Calculated properties

- cubic Ti$_2$MnGe [F-43m, cubic], double counting: fixed, bands: pbesol, kelvin: 600: PBEsol+DMFT at 600 K with a fixed double counting, paramagnetic paramagnet's gap by DMFT 0.0 eV, mass enhancement by DMFT 1.54, electronic heat capacity coefficient γ by DMFT, per formula unit 22.5 mJ/(mol K²), lasting local moment by DMFT 0.74 μB, instantaneous local moment by DMFT 2.28 μB